First-principles data

## near-interface C_O plus H in an a-SiO2/a-InGaZnO4 stack, 6.4 Å into the amorphous InGaZnO4 from interface 2
HSE06 hybrid DFT results
remark: one site in one model; includes a wider rearrangement of the stack; an unsure charge correction; its depth differs with its charge; not checked against measurements
E_reaction (passivation, H2 reservoir) at E_F = E_midgap of amorphous InGaZnO4, negative for exothermic: -1.88 eV

## an O vacancy with added H near the interface of SiO2 on Si(001) (model 3), 0.3 Å into the Si from interface 1
HISS results
remark: one site in one model; not checked against measurements
ΔE_rxn for passivation (ref. molecular H2, E_F at Si midgap, neg. = exothermic): 0.20 eV